Zn2MgO3 in P31m, no. 157, neutral magnesium antisite on the zinc site (Mg_Zn) (site 2 of 2), 36-atom supercell, referenced to the pure elements by revPBE (remark: doubtful: it includes the strain energy of another functional's geometry) → defect formation energy -2.4 eV
Al3As2Sb in Cm, no. 8, neutral antimony antisite on the aluminum site (Sb_Al) (next to 3 As and 1 Sb), 30-atom supercell, referenced to the pure elements by DFT-PBE → defect formation energy 2.1 eV